DFT results

[DFT-PBE] ordered PbGe0.5Si0.5 (space group C2/m, no. 12) (remark: without LO-TO splitting): highest zone-center phonon frequency = 482 cm-1
[PET-OMAD-S+D3(BJ) (machine-learned potential)] ordered W0.5Mo0.5SSe (space group P-6m2, no. 187) (remark: without LO-TO splitting): highest zone-center phonon frequency = 452 cm-1